First-principles data

ωB97M-V with measured sublimation enthalpies and rev-vdW-DF2's formation energy of the solid predicts that the reaction Ni(EtCp)2(g) + Si2H6(g) → NiSi2(s) + 2 cyclo[C(CCH2)CHCHCHCH](g) + 6 H2(g) (remark: this method missed its lab check) has a heat of reaction at 298 K (ΔH) of 3.65 eV.